We ran r2SCAN+rVV10 on an inhibitor layer of 1-hexyne (bound by BuCCH → C6H9* + ½ H2) on clean TiN(100) surface (1.78 nm² cell, 0.6 molecules per nm²) (remark: its electronic state is in doubt) and found that its average length of the C–Ti bonds anchoring the molecules to the surface is 2.10 Å, its average Bader charge on each molecule's largest adsorbed fragment is -0.69 e and its difference in cell dipole moment, inhibited minus uninhibited surface (positive if its positive end points outward) is -0.16 e Å.